Simulation summary

## Ti3Co3NiPtAl2 (space group Cm)
BEEF-vdW results
net magnetic moment: 0.13 μB per atom

## orthorhombic GaMn<sub>3</sub> (space group #25)
hybrid DFT (HSE06) results
net magnetic moment: 3.10 μB per atom
measured: GaMn3 (D022, I4/mmm): saturation moment per atom 0.26 μB